Computed values

[r²SCAN+rVV10] monoclinic P21/c ZrO2, 0% biaxial strain relative to the polar phase's (011) plane, lowest-energy orientation for this phase (remark: not checked against measurements): one third of the trace of the static dielectric tensor at fixed strain = 24.8, static permittivity normal to the film (at fixed strain, with its long axis at about 45° to the film's normal, its twofold axis in the film's plane and the normal within its acute angle) = 21.3, mean high-frequency relative permittivity = 4.89, smallest principal component of the clamped static dielectric tensor = 17.6, intermediate principal component of the static permittivity tensor (clamped) = 26.7, highest principal static relative permittivity at constant strain = 30.1